Formula; Case; Functional; Remark; Result
unsupported 5-cation-layer ZrO2 (101) slab cleaved from the tetragonal P42/nmc phase; 3.6 × 3.6 × 5.2 Å cell setting, surface peroxide formed by adding 4 O per face per 45 Å² cell; r²SCAN+rVV10; not checked against measurements; "mean bond length of peroxide O bound to 3 cations (at the face with the higher vacuum level) 2.19 Å; mean Bader charge of peroxide O bound to 3 cations (at the face with the higher vacuum level) -0.80 e"
slab model of the monoclinic HfO2 (-101) surface (P21/c, free-standing, 8 cation layers); 35 Å² surface cell with 3 O chemisorbed on each side of the slab in a peroxide configuration; r²SCAN+rVV10; not checked against measurements; "mean bond length of peroxide O bound to 3 cations (at the surface) 2.20 Å; mean Bader charge of peroxide O bound to 3 cations (at the surface) -0.76 e"